the reaction cyclo[CCCH2CH2CHCHCH2CH2]* + O* → cyclo[CCCH2CH2CHCHCH2CH]* + OH* on Ru(0001) / rev-vdW-DF2 / C-H bond length in the transition state (breaking bond): 1.41 angstrom / length of the forming H-O bond in the transition state: 1.36 angstrom / modulus of the imaginary harmonic frequency of the transition structure on a rigid slab: 1533 cm⁻¹ / net atomic Bader charges summed over the adsorbate in the transition state: -1.59 e / ΔE_ZPE‡ for the forward reaction: -0.18 eV
CH2C(a) → CHC(a) + H(a) on the Rh(111) facet / rev-vdW-DF2 / C-H bond length in the transition state (breaking bond): 1.48 angstrom / modulus of the imaginary harmonic frequency of the transition structure on a rigid slab: 828 cm⁻¹ / net atomic Bader charges summed over the adsorbate in the transition state: -0.44 e / ΔE_ZPE‡ for the forward reaction: -0.19 eV
surface reaction CH2CHCH2(ads) + O(ads) → CH2CHCH(ads) + OH(ads) on Mo(110) / rev-vdW-DF2 / C-H bond length in the transition state (breaking bond): 1.55 angstrom / length of the forming H-O bond in the transition state: 1.22 angstrom / modulus of the imaginary harmonic frequency of the transition structure on a rigid slab: 1419 cm⁻¹ / net atomic Bader charges summed over the adsorbate in the transition state: -1.82 e / ΔE_ZPE‡ for the forward reaction: -0.13 eV
CCHCHCCCH2CC(a) → CCHCHCCCHCC(a) + H(a) on the Ir(211) facet / rev-vdW-DF2 / C-H bond length in the transition state (breaking bond): 1.57 angstrom / modulus of the imaginary harmonic frequency of the transition structure on a rigid slab: 898 cm⁻¹ / net atomic Bader charges summed over the adsorbate in the transition state: -0.92 e / ΔE_ZPE‡ for the forward reaction: -0.19 eV
the reaction CH3C(CH)NCHCHN* → CH3C(C)NCHCHN* + H* on Al/Ni-terminated NiAl(110) / rev-vdW-DF2 / C-H bond length in the transition state (breaking bond): 1.71 angstrom / modulus of the imaginary harmonic frequency of the transition structure on a rigid slab: 713 cm⁻¹ / net atomic Bader charges summed over the adsorbate in the transition state: -2.69 e / ΔE_ZPE‡ for the forward reaction: -0.14 eV
CH3N(a) → CH2N(a) + H(a) on the W(110) facet / rev-vdW-DF2 / C-H bond length in the transition state (breaking bond): 1.56 angstrom / modulus of the imaginary harmonic frequency of the transition structure on a rigid slab: 936 cm⁻¹ / net atomic Bader charges summed over the adsorbate in the transition state: -1.05 e / ΔE_ZPE‡ for the forward reaction: -0.13 eV
CH3N(C)CH2(a) → CH3N(C)CH(a) + H(a) on the Co(0001) facet / rev-vdW-DF2 / C-H bond length in the transition state (breaking bond): 1.64 angstrom / modulus of the imaginary harmonic frequency of the transition structure on a rigid slab: 829 cm⁻¹ / net atomic Bader charges summed over the adsorbate in the transition state: -0.73 e / ΔE_ZPE‡ for the forward reaction: -0.17 eV
CH2CH* dissociation to CH2C* and H* on C54-phase TiSi2(131) with mixed Si/Ti termination (indexed with a < b < c) / rev-vdW-DF2 / C-H bond length in the transition state (breaking bond): 1.68 angstrom / modulus of the imaginary harmonic frequency of the transition structure on a rigid slab: 1048 cm⁻¹ / net atomic Bader charges summed over the adsorbate in the transition state: -1.55 e / ΔE_ZPE‡ for the forward reaction: -0.14 eV